- SiO₂/4H-SiC structure (polar faces) after nitridation, O atom (bonded to 2 Si at 1.58 to 1.71 Å with an angle of 131°; 2.6 Å from the defect's centre; 0.9 Å into the amorphous SiO2 from the interface at the Si face (0001) of 4H-SiC) at an O vacancy (charge +2; 0.9 Å into the amorphous SiO2 from the interface at the Si face (0001) of 4H-SiC) in a stack: HSE06 ΔSCF (remark: atoms' shifts narrowly missed their lab check; one small model of the interface) core-level O 1s binding-energy shift (relative to the mean line inside the amorphous SiO2 without the defect) 1.54 eV
- Mo(110), with half a layer of O in threefold hollows (2×1), O atom (bonded to C, and to 2 Mo of the surface) of intact adsorbed tricarbonyl(2,3-dimethylbutadiene)ruthenium, coverage 0.89 per nm²: RPBE ΔSCF on r2SCAN+rVV10 geometries (remark: not checked against measurements; at best metastable, as a reacted form is lower) core-level O 1s binding-energy shift (relative to O bonded to C in gaseous Ru(dmbd)(CO)3, after adding the adsorbate-free surface's work function) -2.79 eV
- all-amorphous Al₂O₃-on-InGaZn₄O₇ stack, O atom (bonded to 2 Zn at 1.94 to 2.00 Å and 2 In at 2.21 to 2.25 Å; 1.4 Å into the amorphous InGaZn4O7 from the interface) in a stack: PBEsol ΔSCF on HSE06 geometries (remark: atoms' shifts narrowly missed their lab check; one small model of the interface) core-level O 1s binding-energy shift (relative to the mean line inside the amorphous InGaZn4O7) 0.24 eV, initial-state part of the O 1s shift (relative to the mean line inside the amorphous InGaZn4O7) 0.21 eV, final-state (screening) part of the O 1s shift (relative to the mean line inside the amorphous InGaZn4O7) 0.03 eV
- rutile tin dioxide, indium dopant on a tin site adjacent to interstitial hydrogen, charge 0, atom: O with 2 Sn at 2.02 to 2.03 Å and 1 In at 2.14 Å, 2.1 Å from the defect: PBEsol ΔSCF on r2SCAN geometries (remark: such values missed their lab check) core-level O 1s binding-energy shift (relative to the perfect crystal) -0.43 eV
- amorphous indium-gallium oxide (2:1 In:Ga), O atom (neighbours Ga at 1.92 Å (which has 4 O), Ga at 1.93 Å (6 O), In at 2.23 Å (4 O), In at 2.62 Å (7 O); 2.34 Å from the defect) at an O vacancy (charge 0; the missing O was bonded to 2 In and 1 Ga; nearest metals In at 1.5 Å, In at 1.8 Å, Ga at 1.9 Å, Ga at 3.5 Å and In at 3.6 Å): LAK ΔSCF on r2SCAN geometries (remark: not checked against measurements; a learned potential made the glass) core-level O 1s binding-energy shift (relative to its element's mean in the defect-free film) -0.31 eV
- TiN(111)/orthorhombic Hf₀.₅Zr₀.₅O₂/TiN(111) stack with 5.6 additional O atoms per nm², O atom (bonded to 1 B at 1.49 Å, 3 Hf at 2.17 to 2.27 Å and 1 Zr at 2.65 Å; bonded to the added B; 2.6 Å into the orthorhombic Hf0.5Zr0.5O2 from the electrode's outer plane that the polarization points towards) at interstitial B (1.6 Å into the orthorhombic Hf0.5Zr0.5O2 from the electrode's outer plane that the polarization points towards) in a stack: LAK ΔSCF on r2SCAN geometries (remark: atoms' shifts narrowly missed their lab check; one small model of the interface; the oxide has a head-to-head domain wall; includes a wider rearrangement of the stack; atoms move off their sites) core-level O 1s binding-energy shift (relative to the same atom without the defect) 0.41 eV
- SiO₂ film on the Si(001) substrate in model 3, O atom (bonded to 3 Si at 1.75 to 1.82 Å; 2.1 Å from the defect's centre; 2.1 Å into the Si from the interface) at a regular Si-Si bond with added H (charge +1; 1.1 Å into the Si from the interface) in a stack: PBEsol ΔSCF on HSE06 geometries (remark: atoms' shifts narrowly missed their lab check; one small model of the interface; the named bond stays whole, and another breaks) core-level O 1s binding-energy shift (relative to the same atom without the defect) 1.93 eV, initial-state part of the O 1s shift (relative to the same atom without the defect) 2.29 eV, final-state (screening) part of the O 1s shift (relative to the same atom without the defect) -0.36 eV
- Al2O3 on cation-terminated In0.5Ga0.5As(001), O atom (bonded to 3 Al at 1.83 to 1.90 Å; 2.6 Å from the defect's centre; 4.1 Å into the amorphous Al2O3 from the interface) at an O vacancy (charge 0; 5.8 Å into the amorphous Al2O3 from the interface) in a stack: r2SCAN ΔSCF on HSE06 geometries (remark: atoms' shifts narrowly missed their lab check; one small model of the interface; the alloy is an ordered stand-in) core-level O 1s binding-energy shift (relative to the same atom without the defect) -0.01 eV
- all-amorphous Al₂O₃-on-InGa₃Zn₂O₈ stack, O atom (bonded to 1 H at 0.98 Å, 1 Ga at 1.84 Å and 1 Zn at 1.99 Å; bonded to the added H; 1.7 Å into the amorphous InGa3Zn2O8 from the interface) at a Ga vacancy with added 2 H (charge -1; 2.4 Å into the amorphous InGa3Zn2O8 from the interface) in a stack: PBEsol ΔSCF on HSE06 geometries (remark: atoms' shifts narrowly missed their lab check; one small model of the interface; includes a wider rearrangement of the stack) core-level O 1s binding-energy shift (relative to the same atom without the defect) 0.60 eV, initial-state part of the O 1s shift (relative to the same atom without the defect) 0.00 eV, final-state (screening) part of the O 1s shift (relative to the same atom without the defect) 0.60 eV
- amorphous In-Ga-Zn oxide (In:Ga:Zn = 2:1:1), O atom (neighbours Ga at 1.83 Å (which has 4 O), Zn at 2.00 Å (4 O), Zn at 2.04 Å (4 O), In at 2.22 Å (5 O)), defect-free, quenched sample 7: LAK ΔSCF on r2SCAN geometries (remark: not checked against measurements; a learned potential made the glass) core-level O 1s binding-energy shift (relative to its element's mean in the defect-free film) 0.19 eV
- TiN(001)/monoclinic HfO₂(010)/TiN(001) capacitor, O atom (bonded to 1 Ti at 2.02 Å and 2 Hf at 2.02 to 2.09 Å; 2.7 Å from the defect's centre; 2.0 Å into the monoclinic HfO2(010) from the electrode's outer plane) at C on O's site (2.2 Å into the monoclinic HfO2(010) from the electrode's outer plane) in a stack: LAK ΔSCF on r2SCAN geometries (remark: atoms' shifts narrowly missed their lab check; one small model of the interface; the stack has a lower, rebuilt form; includes a wider rearrangement of the stack) core-level O 1s binding-energy shift (relative to the same atom without the defect) -1.21 eV
- bare Cu(111), O atom (bonded to 3 Cu of the surface) of adsorbed atomic O, coverage 1.14 per nm²: RPBE ΔSCF on r2SCAN+rVV10 geometries (remark: not checked against measurements) core-level O 1s binding-energy shift (relative to O bonded to 2 H in gaseous H2O, after adding the adsorbate-free surface's work function) -6.47 eV
- clean Si-Co-Si trilayer-terminated CoSi₂(111), O atom (in C2F3O; bonded to C, and to Si of the surface) of reacted CF3COOH (split into OH (on Co and Si) and C2F3O (on Co and Si)), coverage 0.91 per nm²: r2SCAN ΔSCF on r2SCAN+rVV10 geometries (remark: not checked against measurements; other products may be lower) core-level O 1s binding-energy shift (relative to O bonded to C in gaseous CF3COOH, after adding the adsorbate-free surface's work function) -2.39 eV, initial-state part of the O 1s shift (relative to O bonded to C in gaseous CF3COOH, after adding the adsorbate-free surface's work function) 1.53 eV, final-state (screening) part of the O 1s shift (relative to O bonded to C in gaseous CF3COOH, after adding the adsorbate-free surface's work function) -3.92 eV
- amorphous In-Ga-Zn-O (In:Ga:Zn = 10:1:1), O atom (of a hydroxyl; neighbours Zn at 2.13 Å (which has 5 O), In at 2.20 Å (6 O), In at 2.28 Å (5 O); H at 1.003 Å; 1.0 Å from the defect) at interstitial H (charge +1; as a hydroxyl; nearest metals Zn at 2.4 Å, In at 2.6 Å, Ga at 2.6 Å, In at 2.7 Å and In at 2.8 Å): r2SCAN ΔSCF (remark: a learned potential made the glass; without the cell's charged background, about 0.2 eV higher per unit of positive charge) core-level O 1s binding-energy shift (relative to its element's mean in the defect-free film) 1.59 eV
- InGaZnO₄ (amorphous), O atom (of a hydroxyl; neighbours Zn at 1.98 Å (which has 4 O), In at 2.20 Å (6 O), In at 2.46 Å (6 O); H at 0.980 Å; 0.98 Å from the defect) at interstitial H (charge +1; as a hydroxyl; nearest metals Zn at 2.4 Å, In at 2.7 Å, In at 2.9 Å, Zn at 2.9 Å and In at 2.9 Å): HSE06 ΔSCF on r2SCAN geometries (remark: a learned potential made the glass; includes a lasting rearrangement of the glass; without the cell's charged background, about 0.2 eV higher per unit of positive charge) core-level O 1s binding-energy shift (relative to its element's mean in the defect-free film) 1.44 eV
- TiSi₂(001) (Strukturbericht C54, clean surface), O atom (bonded to 2 Si and Ti of the surface) of reacted O3 (split into 3 × O (on Si and Ti)), coverage 0.64 per nm²: RPBE ΔSCF on r2SCAN+rVV10 geometries (remark: not checked against measurements; the thin slab distorts; the surface is metastable, as it has a lower form; other products may be lower) core-level O 1s binding-energy shift (relative to O bonded to O in gaseous O3, after adding the adsorbate-free surface's work function) -6.36 eV
- amorphous In-Ga-Zn-O (In:Ga:Zn = 2:1:2), O atom (of a hydroxyl; neighbours Zn at 2.08 Å (which has 5 O), In at 2.29 Å (4 O); H at 0.967 Å; 0.97 Å from the defect) at interstitial H (charge -1; as a hydroxyl; nearest metals Zn at 2.5 Å, In at 2.7 Å, Ga at 2.7 Å, Ga at 2.9 Å and Ga at 3.0 Å): LAK ΔSCF on r2SCAN geometries (remark: a learned potential made the glass; it may ionize in a larger cell; metals trap two of the electrons, and in HSE06 such forms are almost never as stable as charge +1; includes a lasting rearrangement of the glass; without the cell's charged background, about 0.2 eV higher per unit of positive charge) core-level O 1s binding-energy shift (relative to its element's mean in the defect-free film) 0.83 eV
- SiO₂ (amorphous) on Ga₂O₃(010) (β phase), O atom (bonded to 2 Ga at 1.77 to 1.79 Å with an angle of 118°; 0.8 Å into the β-Ga2O3 from the interface) in a stack: HSE06 ΔSCF (remark: atoms' shifts narrowly missed their lab check; one small model of the interface) core-level O 1s binding-energy shift (relative to the mean line inside the β-Ga2O3) -1.24 eV
- alpha-alumina in R3̄c, rhombohedral, carbon dopant on an oxygen site adjacent to a vacant oxygen site, charge 0, atom: O with 4 Al at 1.78 to 2.15 Å, 2.6 Å from the defect: HSE06 ΔSCF on r2SCAN geometries (remark: such values missed their lab check) core-level O 1s binding-energy shift (relative to the perfect crystal) -0.98 eV
- amorphous gallium-zinc oxide (2:1 Ga:Zn), O atom (neighbours Ga at 1.90 Å (which has 4 O), Ga at 1.93 Å (5 O), Zn at 2.05 Å (6 O), Zn at 2.12 Å (4 O)), defect-free, quenched sample 1: r2SCAN ΔSCF (remark: not checked against measurements; a learned potential made the glass) core-level O 1s binding-energy shift (relative to its element's mean in the defect-free film) -0.24 eV
- monoclinic hafnium oxide, oxygen interstitial, charge +2, atom: O with 2 O at 1.47 to 1.51 Å and 2 Hf at 2.27 to 2.60 Å, part of the defect: PBEsol ΔSCF on r2SCAN geometries (remark: such values missed their lab check; less sure, as charge may have moved towards the hole) core-level O 1s binding-energy shift (relative to the mean over O's sites in the perfect crystal) 5.17 eV
- all-amorphous ZrO₂-on-SiO₂ stack, O atom (bonded to 4 Zr at 2.18 to 2.27 Å; 2.0 Å into the amorphous ZrO2 from the interface) in a stack: HSE06 ΔSCF (remark: atoms' shifts narrowly missed their lab check; one small model of the interface) core-level O 1s binding-energy shift (relative to the mean line inside the amorphous ZrO2) 0.51 eV
- Al₂O₃ on (001) silicon, O atom (bonded to 1 Si at 1.63 Å and 1 Al at 1.73 Å with an angle of 161°; 3.3 Å from the defect's centre; 1.2 Å into the amorphous Al2O3 from the interface) at a Si dangling bond (backed by three Si) (charge -1; 0.2 Å into the Si from the interface) in a stack: PBEsol ΔSCF on HSE06 geometries (remark: atoms' shifts narrowly missed their lab check; one small model of the interface) core-level O 1s binding-energy shift (relative to the same atom without the defect) -0.45 eV, initial-state part of the O 1s shift (relative to the same atom without the defect) -0.43 eV, final-state (screening) part of the O 1s shift (relative to the same atom without the defect) -0.02 eV
- amorphous gallium-zinc oxide (1:2 Ga:Zn), O atom (neighbours Ga at 1.95 Å (which has 4 O), Zn at 1.99 Å (4 O), Zn at 2.14 Å (4 O), Zn at 2.15 Å (3 O); 2.77 Å from the defect) at an O vacancy holding one H (charge -1; as H on metal; the missing O was bonded to 2 Ga and 2 Zn; nearest metals Ga at 1.8 Å, Zn at 2.6 Å, Zn at 2.8 Å, Zn at 3.3 Å and Zn at 3.4 Å): HSE06 ΔSCF on r2SCAN geometries (remark: not checked against measurements; a learned potential made the glass; metals trap two of the electrons, and in HSE06 such forms are almost never as stable as charge +1; includes a lasting rearrangement of the glass; without the cell's charged background, about 0.2 eV higher per unit of positive charge) core-level O 1s binding-energy shift (relative to its element's mean in the defect-free film) -0.19 eV